First-principles data

We ran ωB97M-V/SMD//B3LYP-D4 on Hf-N scission by HF2⁻ at an oxidized Hf nitride surface (aqueous, cluster model Hf(OH)3-NH2) (3 further explicit waters, etchant at 1 mol/L, a path on which the metal first binds the new group) (remark: this method missed its lab check; includes the metal's uptake of water; the metal may hold too few waters) and found that its reactant complex (RC) electronic energy relative to infinitely separated reactants is -188.8 kJ/mol, its electronic energy of the first transition state (Hf-F bond formation) relative to the separated reactants is -166.7 kJ/mol, its electronic energy of INT1 (scissile bond intact, new group other than water bound to the metal) relative to the isolated reactants is -225.5 kJ/mol, its Eel(TS2, Hf–F forming) − Eel(separated reactants) is -183.8 kJ/mol, its electronic energy of the second reaction intermediate referenced to the free reactants (before bond cleavage, metal bearing a new non-water ligand) is -257.5 kJ/mol and its electronic energy change from the separated reactants to transition state 3 (Hf-N bond dissociation) is -207.5 kJ/mol.
When aqueous-phase scission of the silicon–oxygen bond in Si(OSiH3)F2-OSiH3 (a molecular model for SiO2) by HF (1 further explicit water, etchant at 1 mol/L, associative path) is calculated with ωB97M-V/SMD//B3LYP-D4 (remark: this method missed its lab check), the reactant complex (RC) electronic energy relative to infinitely separated reactants is -25.8 kJ/mol, the electronic energy of TS1 (Si–F bond formation and H transfer) relative to the separated reactants is -9.8 kJ/mol, the electronic energy of adduct IM1 with respect to the separated reactants is -14.8 kJ/mol, the electronic energy of the hydrogen-transfer transition state (TS2) referenced to the infinitely separated reactants is -7.0 kJ/mol, the ΔEel(separated reactants → adduct IM2) is -25.7 kJ/mol and the electronic energy change from the separated reactants to transition state 3 (Si-O bond dissociation) is -19.3 kJ/mol.
We ran ωB97M-V/SMD//B3LYP-D4 on acid hydrolysis of the Ti–O bond in the TiO2 cluster model Ti(OH)3-OTi(OH)3 by aqueous H3O⁺ (3 further explicit waters, etchant at 1 mol/L, hydrolysis) (remark: this method missed its lab check; includes the metal's uptake of water; the metal may hold too few waters; forms with a further bridge, which can be much lower, were left out) and found that its reactant complex (RC) electronic energy relative to infinitely separated reactants is -85.7 kJ/mol, its electronic barrier to Ti–O bond scission measured from the separated reactants is -44.2 kJ/mol and its electronic energy of the exit-channel complex relative to the separated-reactant asymptote is -49.1 kJ/mol.
We ran ωB97M-V/SMD//B3LYP-D4 on the aqueous cleavage of the Zn-O bond of Zn(OH)(H2O)2-OZn(OH)(H2O)2 (a cluster model of an oxide of In, Ga, Zn or Sn, such as IGZO or ITO) by two HF (3 further explicit waters, etchant at 1 mol/L, its parts already together, a path on which the metal first binds the new group) (remark: this method missed its lab check; includes the metal's uptake of water; the metal may hold too few waters; forms with a further bridge, which can be much lower, were left out) and found that its reactant complex (RC) electronic energy relative to infinitely separated reactants is -139.1 kJ/mol, its electronic energy of the first transition state (Zn-F bond formation) relative to the separated reactants is -135.0 kJ/mol, its electronic energy of INT1 (scissile bond intact, new group other than water bound to the metal) relative to the isolated reactants is -149.6 kJ/mol, its electronic energy of the hydrogen-transfer transition state (TS2) referenced to the infinitely separated reactants is -118.5 kJ/mol, its electronic energy of the second reaction intermediate referenced to the free reactants (before bond cleavage, metal bearing a new non-water ligand) is -126.3 kJ/mol and its electronic energy change from the separated reactants to transition state 3 (Zn-O bond dissociation) is -123.0 kJ/mol.
When the aqueous cleavage of the Y-O bond of Y(OH)2(H2O)-OY(OH)2(H2O) (a cluster model of Y2O3) by HF2⁻ (3 further explicit waters, etchant at 1 mol/L, a path on which the metal first binds the new group) is calculated with ωB97M-V/SMD//B3LYP-D4 (remark: this method missed its lab check; includes the metal's uptake of water; the metal may hold too few waters; forms with a further bridge, which can be much lower, were left out), the reactant complex (RC) electronic energy relative to infinitely separated reactants is -164.1 kJ/mol, the electronic energy of the first transition state (Y-F bond formation) relative to the separated reactants is -156.8 kJ/mol, the electronic energy of INT1 (scissile bond intact, new group other than water bound to the metal) relative to the isolated reactants is -217.3 kJ/mol, the Eel(TS2, Y–F forming) − Eel(separated reactants) is -176.2 kJ/mol, the electronic energy of the second reaction intermediate referenced to the free reactants (before bond cleavage, metal bearing a new non-water ligand) is -234.1 kJ/mol and the electronic energy change from the separated reactants to transition state 3 (Y-O bond dissociation) is -183.7 kJ/mol.
We ran ωB97M-V/SMD//B3LYP-D4 on the aqueous oxidation of the Ge-H bond of Ge(GeH3)F2-H (a cluster model of germanium) by H2O2 (3 further explicit waters, etchant at 1 mol/L, multistep oxidation) (remark: this method missed its lab check) and found that its reactant complex (RC) electronic energy relative to infinitely separated reactants is -31.1 kJ/mol, its E_elec rel. to isolated reactants (TS1, Ge-O formation, 2 × H transfer) is 6.4 kJ/mol, its electronic energy of the adduct intermediate relative to the separated reactants is -9.6 kJ/mol and its electronic energy of the exit-channel complex relative to the separated-reactant asymptote is -425.9 kJ/mol.
We ran ωB97M-V/SMD//B3LYP-D4 on the aqueous cleavage of the Mo-O bond of MoO2(OH)-OMoO2OH (a cluster model of MoO3) by H2O2 (keeping its O-O bond) (3 further explicit waters, etchant at 1 mol/L, a path on which the metal first binds the new group) (remark: this method missed its lab check; includes the metal's uptake of water; the metal may hold too few waters; forms with a further bridge, which can be much lower, were left out) and found that its reactant complex (RC) electronic energy relative to infinitely separated reactants is -65.2 kJ/mol, its electronic energy of INT1 (scissile bond intact, new group other than water bound to the metal) relative to the isolated reactants is -51.6 kJ/mol, its electronic energy of the hydrogen-transfer transition state (TS2) referenced to the infinitely separated reactants is -40.8 kJ/mol, its electronic energy of the second reaction intermediate referenced to the free reactants (before bond cleavage, metal bearing a new non-water ligand) is -45.4 kJ/mol, its electronic energy change from the separated reactants to transition state 3 (Mo-O bond dissociation) is -18.7 kJ/mol and its electronic energy of the exit-channel complex relative to the separated-reactant asymptote is -39.5 kJ/mol.
When HF-assisted hydrolysis of the Si–N bond in the silicon nitride cluster model SiF3-N(SiH3)2 in aqueous solution (3 further explicit waters, etchant at 1 mol/L, associative path) is calculated with ωB97M-V/SMD//B3LYP-D4 (remark: this method missed its lab check), the reactant complex (RC) electronic energy relative to infinitely separated reactants is -31.8 kJ/mol, the electronic energy of TS1 (Si–F bond formation and H transfer) relative to the separated reactants is -28.8 kJ/mol, the electronic energy of adduct IM1 with respect to the separated reactants is -78.3 kJ/mol, the electronic energy of the hydrogen-transfer transition state (TS2) referenced to the infinitely separated reactants is -40.7 kJ/mol, the ΔEel(separated reactants → adduct IM2) is -63.0 kJ/mol and the third-transition-state electronic energy ΔE measured from the isolated reactants (Si–O bond making) is -57.3 kJ/mol.
We ran ωB97M-V/SMD//B3LYP-D4 on hydrolytic Si–N bond scission by H3O⁺ in aqueous acid for silicon oxynitride modeled as the Si(OSiH3)(NH2)2-NHSiH3 cluster (3 further explicit waters, etchant at 1 mol/L, associative path) (remark: this method missed its lab check) and found that its reactant complex (RC) electronic energy relative to infinitely separated reactants is -81.0 kJ/mol, its electronic energy of the first transition state (Si-O bond formation) relative to the separated reactants is -79.0 kJ/mol, its electronic energy of adduct IM1 with respect to the separated reactants is -98.1 kJ/mol, its electronic energy of the hydrogen-transfer transition state (TS2) referenced to the infinitely separated reactants is -83.4 kJ/mol, its ΔEel(separated reactants → adduct IM2) is -84.0 kJ/mol and its electronic energy of the third transition state (2 hydrogen transfers) with respect to the isolated reactants is -83.7 kJ/mol.
When the aqueous cleavage of the Si-O bond of Si(OSiH3)3-OSiH3 (a cluster model of SiO2) by OH⁻ (3 further explicit waters, etchant at 1 mol/L, associative path) is calculated with ωB97M-V/SMD//B3LYP-D4 (remark: this method missed its lab check), the reactant complex (RC) electronic energy relative to infinitely separated reactants is -31.6 kJ/mol, the electronic energy of the first transition state (Si-O bond formation) relative to the separated reactants is -30.0 kJ/mol, the electronic energy of the adduct intermediate relative to the separated reactants is -96.7 kJ/mol, the electronic energy ΔE of the second TS (rupture of the Si–O bond) measured from the separated reactants is -58.8 kJ/mol and the electronic energy of the exit-channel complex relative to the separated-reactant asymptote is -85.9 kJ/mol.
When oxidation by aqueous HO2⁻ of the Ge–Ge bond in germanium modeled as a Ge(GeH3)2(OH)–GeH3 cluster (3 further explicit waters, etchant at 1 mol/L, one-step oxidation) is calculated with ωB97M-V/SMD//B3LYP-D4 (remark: this method missed its lab check), the reactant complex (RC) electronic energy relative to infinitely separated reactants is -47.3 kJ/mol, the electronic energy of the transition state relative to the separated reactants (2 Ge-O bonds form, Ge-Ge breaks, O-O breaks and H transfer) is 23.7 kJ/mol and the electronic energy of the exit-channel complex relative to the separated-reactant asymptote is -408.7 kJ/mol.
When the aqueous Si(CH2SiH3)(OH)2-NHSiH3 + OH⁻ reaction (Si–N cleavage, SiCN cluster model) (3 further explicit waters, etchant at 1 mol/L, associative path) is calculated with ωB97M-V/SMD//B3LYP-D4 (remark: this method missed its lab check), the reactant complex (RC) electronic energy relative to infinitely separated reactants is -80.4 kJ/mol, the electronic energy of the first transition state (Si-O bond formation) relative to the separated reactants is -25.4 kJ/mol, the electronic energy of the adduct intermediate relative to the separated reactants is -59.6 kJ/mol, the E_elec(TS2, Si–N breaking and H transfer) − E_elec(separated reactants) is -17.6 kJ/mol and the electronic energy of the exit-channel complex relative to the separated-reactant asymptote is -103.6 kJ/mol.
We ran ωB97M-V/SMD//B3LYP-D4 on cleavage of the Si–C bond in Si(CH3)3-CH3, a molecular model of low-k organosilicate glass, by the HF2⁻ ion in water (3 further explicit waters, etchant at 1 mol/L, direct path with no adduct) (remark: this method missed its lab check) and found that its reactant complex (RC) electronic energy relative to infinitely separated reactants is -20.0 kJ/mol, its electronic energy of the transition state relative to the separated reactants (Si-F forms, Si-C breaks and H transfer) is 120.2 kJ/mol and its electronic energy of the exit-channel complex relative to the separated-reactant asymptote is -111.9 kJ/mol.
When the oxidation of the Ga–As bond in the GaAs cluster model Ga(OH)2(H2O)-AsH2 by HO2⁻ in water (3 further explicit waters, etchant at 1 mol/L, multistep oxidation) is calculated with ωB97M-V/SMD//B3LYP-D4 (remark: this method missed its lab check; includes the metal's uptake of water; the metal may hold too few waters), the reactant complex (RC) electronic energy relative to infinitely separated reactants is -118.8 kJ/mol, the electronic energy of the first intermediate relative to the separated reactants (with the bond whole and no new group other than water on the metal after the oxidant has split) is -369.0 kJ/mol, the Eel(TS2, Ga–O forming) − Eel(separated reactants) is -341.1 kJ/mol, the electronic energy of the second intermediate relative to the separated reactants (with the bond whole and a new group other than water on the metal after the oxidant has split) is -345.7 kJ/mol, the electronic energy of the third transition state relative to the separated reactants (Ga-As breaks and 2 H transfers) is -323.7 kJ/mol and the electronic energy of the exit-channel complex relative to the separated-reactant asymptote is -432.8 kJ/mol.
We ran ωB97M-V/SMD//B3LYP-D4 on the aqueous oxidation of the Si-Si bond of SiH3-SiH3 (a cluster model of silicon) by peracetic acid (3 further explicit waters, etchant at 1 mol/L, one-step oxidation) (remark: this method missed its lab check) and found that its reactant complex (RC) electronic energy relative to infinitely separated reactants is -23.8 kJ/mol, its electronic energy of the transition state relative to the separated reactants (2 Si-O bonds form, Si-Si breaks, O-O breaks and H transfer) is 67.5 kJ/mol and its electronic energy of the exit-channel complex relative to the separated-reactant asymptote is -539.8 kJ/mol.
When the aqueous cleavage of the Si-O bond of Si(OH)3-OCH3 (a cluster model of deposited SiO2) by HF with H3O⁺ (3 further explicit waters, etchant at 1 mol/L, its parts already together, associative path) is calculated with ωB97M-V/SMD//B3LYP-D4 (remark: this method missed its lab check), the reactant complex (RC) electronic energy relative to infinitely separated reactants is -46.5 kJ/mol, the E_elec rel. to isolated reactants (TS1, Si-F formation, 3 × H transfer) is -14.2 kJ/mol, the electronic energy of the adduct intermediate relative to the separated reactants is -72.0 kJ/mol, the electronic energy ΔE of the second TS (rupture of the Si–O bond) measured from the separated reactants is -54.3 kJ/mol and the electronic energy of the exit-channel complex relative to the separated-reactant asymptote is -87.4 kJ/mol.